Formula  Space group  System  observed  Method  Remark  Result
W2MoSi6  C222  +3% biaxial strain in the (001) plane, other dimensions held  -  CHGNet 0.3.0 (machine-learned potential)  -  lowest zone-center optical phonon frequency (negative if imaginary) 31.22 1/cm
Chevrel-phase Mo6InSe8  -  (0001) plane strained biaxially by -1%  -  GFN1-xTB (tight binding)  -  DOS within ~0.4 eV of EF 0.728 states/eV per atom; strain energy Es 1.113 meV per atom; average in-plane stress (σxx + σyy)/2 (tensile > 0) -1.395 GPa
Zr4S5Se3  -  sheet, +0.8% biaxial strain in its plane  -  RPBE  -  ionization potential (IP) 5.83 eV
trigonal TaSi4C3Ge2  P3m1  at a pressure of 2 GPa  -  GFN1-xTB (tight binding)  -  DOS within ~0.2 eV of EF 0.407 states/eV per atom
YInF6  P4/mmm  +1.5% biaxial strain in the (110) plane  -  DFT (PBEsol)  -  electron effective mass m* 0.57 mₑ
orthorhombic LaF3  Pnma  +0.5% strain applied along the [100] axis  -  DFT (PBE)  without LO-TO splitting  highest Γ-point phonon frequency 431 1/cm
tetragonal FeSb2  I4/mcm  +1% strain applied along the [001] axis  -  DFT (PBEsol)  -  DOS within ~0.2 eV of EF 0.843 states/eV per atom; highest spin magnetic moment among all atomic sites 1.487 μB; strain energy Es 0.933 meV per atom; uniaxial stress σ (positive in tension) 1.532 GPa
KBiNb2O6  P4/mmm  -  -  DFT (PBE)  -  volume per atom 13.3 Å^3/atom
trigonal TaNbCN  P3m1  (0001) plane strained biaxially by +0.5%  -  PET-OMat-S (machine-learned potential)  -  volume per atom 11.1 Å^3/atom
In2AlP2As  Imm2  -2% uniaxial strain along [010]  -  MACE-MPA-0 (machine-learned potential)  -  volume per atom 25.2 Å^3/atom
orthorhombic Sn2SiC  Pmm2  cell parameters taken from Ge2SiC  -  DFT (r2SCAN)  -  DOS within ~0.2 eV of EF 0.204 states/eV per atom; Fermi-surface average of vF 9.682 10⁵ m/s
rhombohedral NiPt  R-3m  +4.5% [0001]/[11-20] shear strain  unstrained NiPt (disordered, Fm-3m): saturation moment per atom = 0.25 μB (disordered, vibrating sample magnetometer)  DFT (PBE)  -  net spin moment 0.50 Bohr magnetons per atom